{"formula": "MgCl2(10-14) slab", "case": "ligand transfer Cl* + SiI(CH3)3 → I* + SiCl(CH3)3, which hands I to a top Mg atom (originally bonded to 5 Cl), 1.56 nm² surface cell", "xc": "r²SCAN+rVV10", "remark": "this method missed its lab check on barriers; includes a rearrangement after desorption", "effective barrier including desorption, defined as the largest rise from any state to a later state [eV]": 1.19}